Computed values

Calculations on the (11-20) surface of hexagonal Ta2MnFe3 in P63/mmc, hexagonal with DFT (r2SCAN) yield a surface energy of 2.76 J/m². With DFT (r2SCAN), we obtain for the (112) surface of C11b HfPd2 a surface energy of 1.81 J/m². Calculations on the (201) surface of tetragonal Be4Te3Se in P-4m2, tetragonal with r²SCAN+rVV10 (remark: may be polar) yield a surface energy of 0.71 J/m². Calculations on the (110) surface of pyrochlore Y2Ti2O7 with DFT (r2SCAN) yield a surface energy of 1.11 J/m². Calculations on the (100) surface of orthorhombic Ca3AlAs3 in Pnma, orthorhombic with DFT (r2SCAN) yield a surface energy of 0.54 J/m². Calculations on the (10-11) surface of Co3Ge2 in R-3m with DFT (r2SCAN) yield a surface energy of 1.40 J/m². With DFT (r2SCAN), we obtain for the (105) surface of tetragonal SrAu2Se2 in I41/amd, tetragonal (remark: perhaps lowered by a distortion) a surface energy of 0.41 J/m². With DFT (r2SCAN), we obtain for the (110) surface of cubic LiCu in Fd-3m, cubic a surface energy of 0.93 J/m². With r²SCAN+rVV10, we obtain for the (0001) surface of trigonal NiIrCl6 in P-31c, trigonal a surface energy of 0.14 J/m². Calculations on the (31-2) surface of Y4HfN5 in C2/m with DFT (r2SCAN) yield a surface energy of 1.22 J/m². With r²SCAN+rVV10, we obtain for the (01-12) surface of rhombohedral K4MgBr6 in R-3c, rhombohedral a surface energy of 0.31 J/m². With DFT (r2SCAN), we obtain for the (110) surface of tetragonal YAgSnSb in P4/nmm, tetragonal a surface energy of 0.83 J/m².